formula & space group & case & theory & remark & isotropic hyperfine interaction with the oxygen-17 nucleus [MHz] & anisotropic part b of the ¹⁷O hyperfine interaction (A∥ = a_iso + 2b) [MHz] \\
\hline
HfO2 & Pca2_1 & nearest-neighbor Vac_O–Ti_Hf pair, charge -2, spin 1, on the O site with 4 Hf at a mean 2.18 Å, about C1 symmetry, nucleus: O with 3 Hf at 2.02 to 2.15 Å, 3.5 Å from the atom with the most spin & r2SCAN on HSE06 geometries & the electron may be partly the host's own; in a test radical the isotropic part was over 25% off the all-electron value & -4.44 & -1.11 \\